DFT results

[r²SCAN] Cu2 Ni1 Sc8 [C2/m]: average formation energy E_f for a vacancy set = 1.48 eV
[r²SCAN] La2Zn7Ga [P4mm]: average formation energy E_f for a vacancy set = 1.48 eV
[r²SCAN] Co2 Si1 [Pnma]: average formation energy E_f for a vacancy set = 1.39 eV
[r²SCAN] Ni3Cu2Al [P4mm]: average formation energy E_f for a vacancy set = 1.47 eV